Simulation summary

At the DFT-PBE level, a freestanding sheet of PtSeTe (two monolayers in the same orientation, tellurium above tellurium) shows a mean density of states in a window of roughly ±0.2 eV centred on E_F of 0.205 states/eV per atom. At the SevenNet-0 (machine-learned potential) level, GeLi2MgO4 (C2/m, No. 12) shows a cell volume per atom of 9.1 Å³ per atom. At the DFT-PBE level, GeSi3TaW (Cm, No. 8) shows a mean density of states in a window of roughly ±0.4 eV centred on E_F of 0.241 states/eV per atom. According to DFT-r2SCAN, Cd2Hg2S3Se (Amm2) (1 + 1 superlattice) has a calculated E_g of 0.31 eV.